First-principles data

P on In's site near the interface of Al2O3 on In-terminated InP(001), 0.9 Å into the InP from interface 1, the upper cation-terminated (001) face of InP against Al2O3, at a site bonded to 2 O + 2 P | HISS (remark: one site in one model; includes a wider rearrangement of the stack; the same calculation in HSE06 missed its lab check) | thermodynamic charge-state transition energy (+2/0) from the valence band top of InP 1.30 eV
undercoordinated In with one dangling bond, two bonds to P and one to O near the interface of HfO2-capped, In-terminated InP(001), depth 1.0 Å in InP from interface 2, between its lower cation-terminated (001) face and HfO2 | DFT (r2SCAN) (remark: one site in one model; one charge is only metastable; the carrier is trapped on other atoms nearby; the same calculation in HSE06 failed its lab check on Si and SiC) | thermodynamic charge-state transition energy (+1/-1) from the valence band top of InP 1.54 eV
V_As near the In0.5Ga0.5As/InP(001) interface, with the In0.5Ga0.5As pseudomorphic, 6.6 Å from interface 1 on the In0.5Ga0.5As side, at a site with 2 Ga and 2 In nearest neighbours | hybrid DFT (HSE06) (remark: one site in one model; one charge is only metastable; this method missed its lab check) | thermodynamic charge-state transition energy (+2/+1) from the valence band top of InP -0.08 eV | E_c − E(+2/+1), InP 1.41 eV | thermodynamic charge-state transition energy (+1/0) from the valence band top of In0.5Ga0.5As 0.78 eV | E_c − E(+1/0), In0.5Ga0.5As -0.27 eV | thermodynamic charge-state transition energy (+1/0) from the valence band top of InP 1.25 eV | E_c − E(+1/0), InP 0.07 eV